Computed values

β-strontium cyanamide | GW (G0W0 from r2SCAN) | theoretical VBM–CBM gap 5.51 eV
Rb2K2CdAs2 [R-3m] | r2SCAN+rVV10 | formation enthalpy -0.52 eV/atom
InAsTe3 [P21/m] | HSE06 | theoretical min. direct gap 0.48 eV | theoretical E$_{g}$ (with SOC) 0.09 eV | theoretical direct gap E$_{g}$,dir with spin-orbit coupling included 0.37 eV
Ni2ZnAl [P4/mmm] | r2SCAN | formation enthalpy -0.45 eV/atom